CoIr$_{2}$Ni$_{2}$OsPt$_{3}$Rh (P4mm)
functional: r²SCAN
remark: the magnetic order is undecided
net magnetic moment μ: 0.0 Bohr magnetons per atom

AlGa$_{2}$Hg$_{2}$InS$_{8}$ (P-4)
functional: HSE06+D3
net magnetic moment μ: 0.0 Bohr magnetons per atom

GaSe$_{3}$Th (R-3)
functional: r²SCAN+D4
net magnetic moment μ: 0.0 Bohr magnetons per atom

La$_{2}$Mn$_{3}$P$_{4}$Rh (P-4m2)
functional: r²SCAN
remark: the magnetic order is undecided
net magnetic moment μ: 0.4 Bohr magnetons per atom

GeRu$_{8}$Si$_{7}$ (Pm-3m)
functional: GGA-PBEsol
net magnetic moment μ: 0.0 Bohr magnetons per atom

As$_{2}$Ga$_{2}$S$_{2}$Yb$_{3}$ (R-3m)
functional: r²SCAN
net magnetic moment μ: 0.0 Bohr magnetons per atom

Au$_{8}$Ge$_{8}$KSc$_{6}$Sr (P31m)
functional: r²SCAN
net magnetic moment μ: 0.0 Bohr magnetons per atom

Mg$_{2}$O$_{8}$Ti$_{3}$ (P6$_{3}$mc)
functional: r²SCAN
net magnetic moment μ: 0.0 Bohr magnetons per atom

Hf2Te (I4/mmm)
functional: r²SCAN
net magnetic moment μ: 0.0 Bohr magnetons per atom

BiSb$_{4}$Y$_{5}$ (I4/m)
functional: r²SCAN
net magnetic moment μ: 0.0 Bohr magnetons per atom

RhTeY (F-43m)
functional: r²SCAN+rVV10
net magnetic moment μ: 0.0 Bohr magnetons per atom

Ga$_{3}$NbO$_{14}$Ra$_{3}$Si$_{2}$ (P321)
functional: r²SCAN
net magnetic moment μ: 0.0 Bohr magnetons per atom

B$_{2}$C$_{2}$Ta$_{3}$ (R-3m)
functional: r²SCAN
net magnetic moment μ: 0.0 Bohr magnetons per atom

ZnBe4Se5 (Cmc21)
functional: r²SCAN+rVV10
net magnetic moment μ: 0.0 Bohr magnetons per atom

Po$_{2}$Th (P-3m1)
functional: r²SCAN+U+rVV10
net magnetic moment μ: 0.0 Bohr magnetons per atom

MgBe4TeSe4 (P21)
functional: r²SCAN+rVV10
net magnetic moment μ: 0.0 Bohr magnetons per atom

LaN$_{2}$Zr (R-3m)
functional: r²SCAN+rVV10
net magnetic moment μ: 0.0 Bohr magnetons per atom

Al$_{2}$CaNi$_{3}$ (P4/nmm)
functional: r²SCAN
net magnetic moment μ: 0.0 Bohr magnetons per atom

BeCdS$_{2}$ (I-42d)
functional: HSE06
net magnetic moment μ: 0.0 Bohr magnetons per atom

Th3UC4 (Cmmm)
functional: r²SCAN
remark: the magnetic order is undecided
net magnetic moment μ: 0.0 Bohr magnetons per atom

AlCa$_{2}$LiMg$_{2}$N$_{4}$ (P2$_{1}$/c)
functional: r²SCAN
net magnetic moment μ: 0.0 Bohr magnetons per atom

AlGe$_{2}$Mg$_{2}$P$_{5}$ (C222$_{1}$)
functional: r²SCAN
net magnetic moment μ: 0.0 Bohr magnetons per atom

LaAg35 (P-6m2)
functional: r²SCAN
net magnetic moment μ: 0.0 Bohr magnetons per atom

N$_{2}$ScTi (R-3m)
functional: r²SCAN
net magnetic moment μ: 0.0 Bohr magnetons per atom